Simulation summary

With r2SCAN+rVV10 with HSE06 band edges, we obtain for Pnma YF3(010) on R3m GeTe(11-20) a VBO (YF₃ − GeTe) of -6.15 eV and a CBO (YF₃ − GeTe) of 3.46 eV.
Calculations on P-6m2 MoC(11-20) on R-3c AlF3(01-12), fit 2 with r2SCAN+rVV10 yield a shortest distance across the interface of 2.15 Å and an interface dipole potential step ΔV of -1.13 eV.
With r2SCAN+rVV10 with HSE06 band edges, we obtain for Pnma PbCl2(101) on P42/mnm TiO2(100) a VBO (PbCl₂ − TiO₂) of 0.510 eV and a CBO (PbCl₂ − TiO₂) of 1.39 eV.
With r2SCAN+rVV10, we obtain for a ZrSeS/GeBi₂Te₄ heterobilayer an interlayer binding energy of 14.0 meV/Å^2, a d_int of 3.41 Å and a potential step due to the interface dipole of 0.188 eV.